First-principles data

a-GaZnO (Ga:Zn = 5:1), Ga atom (neighbours O at 1.85, 1.88, 1.90 and 2.28 Å; nearest metal Ga at 2.91 Å; 4.4 Å from the defect) with the most spin in its sphere at an O vacancy holding one H (charge 0; as H on metal; the missing O was bonded to 3 Ga; nearest metals Ga at 1.8 Å, Ga at 1.9 Å, Ga at 2.3 Å, Ga at 2.9 Å and Ga at 3.3 Å); HSE06 on r2SCAN geometries (remark: not checked against measurements; a learned potential made the glass; this method's Ga and In couplings were 30 to 70% too small in two measured radicals; the isotropic part lacks core polarization; this form is never the stable one in HSE06); ⁶⁹Ga isotropic hyperfine coupling constant 1684 MHz; principal value of A(⁶⁹Ga) with the smallest magnitude 1618 MHz; principal ⁶⁹Ga hyperfine coupling constant of intermediate magnitude 1619 MHz; principal value of A(⁶⁹Ga) with the largest magnitude 1815 MHz
corundum (Al2O3), Mg–H defect pair (Mg_Al–H_i), charge 0, C1 symmetry, local vibrational mode: the highest of 3, mainly a stretch of O-H; PBEsol at r2SCAN's lattice (remark: rough, as the stretch pulls hard on its neighbours); ω_harm 2779 cm-1